DFT results

La3Mn2Sb3O14 [R-3m] | BEEF-vdW | net magnetic moment 0.5 μB/atom
La3GeN, (100) surface slab, approximately 10 Å thick, indexed in the ordered unit cell, with Gd on the outermost La sites | HSE12s | computed band gap 0.0 eV
Sc2Rh5CuB2 [P4/mbm], Ga atom occupying a B lattice site, site fraction 1/8 | rev-vdW-DF2 (remark: doubtful: it includes the strain energy of another functional's geometry) | substitution energy 1.1 eV
Y6GeTe3Se2 [C2/m], (010) surface, 12.4 Å film | HSE12s | work function 2.7 eV
La3RhIn4 [Im-3m] | HSE06 hybrid DFT | density of states within about 0.4 eV of the Fermi level 0.853 states/eV per atom
Ta2RuN3 [P-62m] | DFT (PBEsol) | elastic constant C33 756.1 GPa | elastic constant C44 97.78 GPa | Poisson's ratio (Hill average) 0.367 | longitudinal speed of sound in a polycrystal 6.017 km/s | transverse speed of sound in a polycrystal 2.758 km/s | elastic Debye temperature 417.7 K
Y4Bi2AsTe [P2/m] | r2SCAN meta-GGA | volume 29 Å³/atom
Al5As3Se3 [Pm], neutral Al vacancy (next to 4 As), 33-atom cell | r2SCAN meta-GGA (remark: doubtful: the moment doesn't fit the electron count, so bands are partly filled on this k-mesh) | net spin moment of the cell 2.674 μB | largest spin moment on one atom 0.281 μB
Cd3ZnSeTe3 [Pm] | HSE06 hybrid DFT | computed widest gap near the Fermi level 1.531 eV | computed gap between filled and empty levels 1.531 eV
mitrofanovite Pt3Te4, vanadium atom occupying a Pt lattice site (next to 3 Pt and 3 Te), site fraction 1/12 | optB88-vdW (remark: doubtful: it includes the strain energy of another functional's geometry) | substitution energy 0.2 eV
PbBi2SnO6 [R-3], neutral Sn-on-Bi antisite, 40-atom supercell | HSE06 hybrid DFT (remark: doubtful: the cells may differ in a second way, such as a distortion that only some of them made, so their differences needn't come from the stated change) | computed widest gap near the Fermi level 3.036 eV
LaIrIn4(001) surface [Pmma], film thickness 22.3 Å | vdW-DF-C09 | work function 3.0 eV
Pt3Ni4 [R3m] | DFT (PBEsol) | volume 13 Å³/atom
Sn6CuAg5 [R-3] | r2SCAN meta-GGA | density of states within about 0.4 eV of the Fermi level 0.360 states/eV per atom
Co4AsSb3 [Pmm2], Bi atom occupying an As lattice site, site fraction 1/4 | HSE06 hybrid DFT | density of states within about 0.4 eV of the Fermi level 0.488 states/eV per atom
perovskite potassium trifluoronickelate, neutral missing K atom, relative to the pure elements, supercell of 40 atoms | r2SCAN meta-GGA (remark: doubtful: two programs disagree under PBEsol) | formation energy 5.5 eV
Zr2TiIr2In3 [Amm2] | MACE-MPA-0 (machine-learned potential) (remark: without LO-TO splitting) | highest zone-center phonon frequency 183 cm-1
RuSnSe(100) surface [P21/c], film thickness 11.8 Å | r2SCAN+SOC (remark: doubtful: it includes the strain energy of another functional's geometry) | surface energy 0.8 J/m2
Cs2PdH2 [I4/mmm] | r2SCAN meta-GGA | lattice constant a 4.496 Å | lattice constant c 13.36 Å
BeCd2ZnS4(11-20) surface [R3m], film thickness 7.7 Å | DFT (PBEsol) | ionization energy 6.1 eV
Pd3AuSb8(0001) surface [R-3], film thickness 3.8 Å | DFT-LDA (remark: doubtful: it includes the strain energy of another functional's geometry) | surface energy 0.6 J/m2
Mg4ZrNb3N8 [R-3m] | HSE06 hybrid DFT | density of states within about 0.4 eV of the Fermi level 0.210 states/eV per atom
Zn4In4PO9 [Cm], far configuration | r2SCAN meta-GGA (remark: doubtful: the reference from which the result counts may be unsound) | interaction energy of the pair (negative for attraction) -0.820 eV
Ca2Bi3 [C2/m] | DFT-LDA (remark: doubtful: it includes the strain energy of another functional's geometry) | formation energy -0.7 eV/atom